Simulation summary

Task: estimate the HSE12 result for tetragonal Ba-Cu-Ga compound BaCu2Ga2 (P4/nmm, tetragonal).
Answer: calculated electronic band gap 0.00 eV

Task: estimate the DFT (PBEsol) result for MnB (Cmcm) (-1.6% biaxial strain in the (010) plane).
Answer: distance from manganese to the furthest atom in its first coordination sphere 2.194 Å and out-of-plane strain ε⊥ for the (010) orientation 1.035 %